DFT results

| formula | space group | system | functional | remark | result |
|---|---|---|---|---|---|
| Sn2PbBaO6 | P4/mmm | - | PBEsol | - | atomic volume 13.7 Å3/atom |
| calcium hydride iodide | - | two-dimensional crystal, in the CaHBr lattice | PBE | - | electron band mass 0.62 m_e |
| VHfS3Se | - | two-dimensional crystal, in the HfSnS3Se lattice | LDA | - | density of states N(E) averaged over approximately EF ± 0.2 eV 0.506 states/eV per atom; near-EF spin polarization 99.85 %; maximum site-projected spin moment 1.028 Bohr magnetons |
| Al2NiNb | I-4m2 | - | revPBE | - | E_f -0.27 eV/atom |
| ZnCd2MgTe4 | Cm | (001) in-plane biaxial strain of +2% | PBE | - | maximum first-shell bond length around cadmium 2.890 Å; εzz (z normal to the (001) plane) -2.137 % |
| Sn4SeTe3 | C2/m | in the Ge4SeTe3 lattice | r²SCAN | - | mean nearest-neighbour (NN) spacing 2.893 Å; average distance from the Sn site to its 6 nearest neighbors 2.945 Å |
| VRuO4 | P21/c | (001) in-plane biaxial strain of +1% | PBEsol | - | atomic volume 9.2 Å3/atom |
| zinc-blende SnC | F-43m | +0.8% uniaxial strain along [110] | HSE06@PBE | - | calculated smallest valence-to-conduction band gap at the same k-point 1.478 eV |
| CdMgSSe | P3m1 | (10-10) in-plane biaxial strain of -2.4% | HSE06@PBE | - | calculated smallest valence-to-conduction band gap at the same k-point 2.187 eV |
| SiPBr | Ima2 | - | r2SCAN+D3(BJ) | - | calculated smallest valence-to-conduction band gap at the same k-point 1.510 eV |
| Mg2PbSeTe2 | Imm2 | - | PBEsol | doubtful | electron band mass 0.52 m_e |
| Na2NiGeO4 | P-3m1 | - | PBEsol | - | E_f -1.00 eV/atom |
| GaAgSSe | R3m | - | PBEsol | - | density of states N(E) averaged over approximately EF ± 0.2 eV 0.812 states/eV per atom; Fermi velocity averaged over the Fermi surface 3.599 10⁵ m/s |
| cubic cadmium selenide | F-43m | +3% [001] uniaxial strain | r²SCAN | - | energy relative to the unstrained structure 2.008 meV per atom; applied uniaxial stress (σ > 0 for tension) 0.812 GPa |
| SnZrS4 | - | two-dimensional crystal, uniaxial ΔL/L0 = +1.5% along the in-plane direction orthogonal to a shortest lattice vector | PBEsol | - | lowest optical phonon frequency at Γ (imaginary shown as negative) 26.40 cm-1 |
| B2 rhodium aluminide | - | - | PBE | - | atomic volume 13.5 Å3/atom |